{"compound": "BaPt2P2", "space_group": "P4/nmm, no. 129", "method": "r2SCAN meta-GGA", "absorption cross section per unit volume of a small sphere in water from 400 to 700 nm [μm²/μm³]": 22, "absorption cross section per unit volume of a small sphere in water from 700 to 1350 nm [μm²/μm³]": 7.7}
{"compound": "Mg3TiPt4", "space_group": "P4/mmm, no. 123", "method": "r2SCAN meta-GGA", "absorption cross section per unit volume of a small sphere in water from 400 to 700 nm [μm²/μm³]": 19, "absorption cross section per unit volume of a small sphere in water from 700 to 1350 nm [μm²/μm³]": 3.7}
{"compound": "TaNb14W", "space_group": "Cmmm, no. 65", "method": "r2SCAN meta-GGA", "absorption cross section per unit volume of a small sphere in water from 400 to 700 nm [μm²/μm³]": 13, "absorption cross section per unit volume of a small sphere in water from 700 to 1350 nm [μm²/μm³]": 4.8}
{"compound": "BaAg3Al5", "space_group": "Cmcm, no. 63", "method": "r2SCAN meta-GGA", "absorption cross section per unit volume of a small sphere in water from 400 to 700 nm [μm²/μm³]": 13, "absorption cross section per unit volume of a small sphere in water from 700 to 1350 nm [μm²/μm³]": 4.6}